Calculated properties

Crystal & Space group & System & Functional & Remark & ΔE_H* (HSE06) [eV] \\
\hline
tetragonal W$_{3}$Al & No. 129 & (001) slab & the study of adsorption in HSE06 (starting from r2SCAN's structures) & - & 0.02 \\
monoclinic Cu$_{2}$SiS$_{3}$ & No. 5 & (100) slab, slab: large & the study of adsorption in HSE06 (starting from r2SCAN's structures) & at this coverage & -0.22 \\
orthorhombic Rb$_{2}$CoSe$_{2}$ & No. 72 & (010) slab & the study of adsorption in HSE06 (starting from r2SCAN+rVV10's structures) & - & 1.38 \\
tetragonal Li$_{3}$SbS$_{4}$ & No. 121 & (101) slab & the study of adsorption in HSE06 (starting from r2SCAN+rVV10's structures) & - & 0.41 \\